Computed values

formula, space group, theory, E_form [eV atom⁻¹]
orthorhombic GeNb₂Ru₃Si₂Ta, Amm2, N12, -0.71